We ran PW91 on a neutral Ga vacancy (site 3 of 3) in AlGa3O6 (space group Cm) (30-atom cell) and found that its net spin moment of the cell is 3 μB and its largest spin moment on one atom is 0.736 μB.
We ran GGA-PBEsol on a neutral P vacancy (site 2 of 3) in Ga4Al2N3P3 (space group P3m1) (36-atom cell) (remark: doubtful) and found that its net spin moment of the cell is 0.123 μB and its largest spin moment on one atom is 0.017 μB.